First-principles data

HSE06 gives a C–C defect pair (C_O–C_O) in monoclinic HfO₂ (charge +1, spin 1/2, on the O site with 3 Hf at a mean 2.08 Å and the O site with 3 Hf at a mean 2.08 Å, about C1 symmetry, nucleus: O with 4 Hf at 2.10 to 2.29 Å, 3.63 Å from the atom with the most spin) an oxygen-17 hyperfine interaction tensor eigenvalue closest to zero of -2.96 MHz, an intermediate-magnitude principal value of the ¹⁷O hyperfine tensor of -3.04 MHz, a ¹⁷O principal hyperfine coupling constant (largest in magnitude) of -8.62 MHz and a core-polarisation term of the isotropic ¹⁷O HFCC of 1.18 MHz.
HSE06 gives a Ge–F defect pair (Ge_Si–F_O) in quartz (SiO₂) (space group P3₂21, trigonal) (charge 0, spin 1/2, about C1 symmetry, nucleus: O with 1 Si at 1.62 Å and 1 Ge at 1.76 Å, 1.76 Å from the atom with the most spin, mean of 2 alike) an oxygen-17 hyperfine interaction tensor eigenvalue closest to zero of -31.3 MHz, an intermediate-magnitude principal value of the ¹⁷O hyperfine tensor of -31.9 MHz, a ¹⁷O principal hyperfine coupling constant (largest in magnitude) of -88.9 MHz and a core-polarisation term of the isotropic ¹⁷O HFCC of 14.8 MHz.